crystal & space group & method & heat of formation [eV/atom] & expt. \\
\hline
Cu$_5$S$_3$ (copper sulfide) & C2/m, No. 12 & DFT (PBEsol) & -0.2 & - \\
Li$_4$Ca$_2$Si$_2$S$_3$ & R$\bar{3}$m, No. 166 & DFT (r2SCAN) & -1.4 & - \\
GaCrS$_3$ (gallium chromium sulfide) & P3c1, No. 158 & r2SCAN+rVV10 & -0.9 & - \\
Mg$_{35}$Se (magnesium selenide) & P3m1, No. 156 & DFT (r2SCAN) & 0.0 & - \\
Mn-Al compound MnAl & P4/nmm, No. 129 & DFT (r2SCAN) & -0.2 & MnAl (phase not stated): formation enthalpy -43.4 kJ/mol \\
BCs$_2$InTe$_5$ & Cc & r2SCAN+rVV10 & -0.6 & - \\
Na8SiO6 & P63cm & DFT (r2SCAN) & -1.9 & - \\
Rh-Pt-Bi compound RhPtBi$_2$ & P$\bar{3}$m1, No. 164 & OFR2 & -0.2 & - \\
Ti-Re-Ni-Ga compound Ti$_2$ReNi$_2$Ga & Cmcm, No. 63 & DFT (r2SCAN) & -0.3 & - \\
CsLaRu$_4$As$_4$ (cesium lanthanum ruthenium arsenide) & Cmmm, No. 65 & DFT (r2SCAN) & -0.6 & - \\
La$_{12}$MgSi$_5$ (lanthanum magnesium silicide) & Immm, No. 71 & DFT (r2SCAN) & -0.5 & - \\
TlTaF$_8$ (thallium tantalum fluoride) & Fmm2, No. 42 & r2SCAN+rVV10 & -2.9 & - \\